WC run on ZnCd6MgSe8 (I-4m2), neutral Zn_Cd, supercell size: 32 atoms, reference: pure elements (remark: doubtful: it includes the strain energy of another functional's geometry) finished: ΔE_f = 0.01 eV